DFT results

Compound	Symmetry	Functional	Remark	Formation energy [eV per atom]	lab value
Nb2MoRu	Fm-3m	hybrid DFT (HSE06)	-	-0.38	-
MoPt5	P-62m	SCAN	doubtful: it includes the strain energy of another functional's geometry	-0.22	-
orthorhombic cadmium metastannate	-	DFT (PBEsol)	-	-1.51	-
KAu2P	I-42d	DFT-LDA	doubtful: it includes the strain energy of another functional's geometry	-0.28	-
NiRuCu3	Imm2	DFT (PBEsol)	-	0.13	-
In2Ag2Sn3	I4/mmm	PET-OMat-S (machine-learned potential)	-	0.02	-
Zr4RuRh	P4/mmm	hybrid DFT (HSE06)	doubtful: it includes the strain energy of another functional's geometry	-0.61	-
SrY4Se5	R-3m	PET-OMAD-S (machine-learned potential)	-	-1.90	-
KTlCdHfS4	I222	DFT (PBEsol)	-	-1.00	-
Ti2Ir3CuSi4	P-4m2	DFT (PBEsol)	-	-0.64	-
TiRh	Pmma	optB88-vdW	doubtful: it includes the strain energy of another functional's geometry	-0.77	TiRh (phase not stated): formation enthalpy = -143 kJ/mol (calorimetry at 1400 K, high-temperature mixing calorimetry)
CaAgTe2	P4/mmm	DFT (r2SCAN)	-	-0.87	-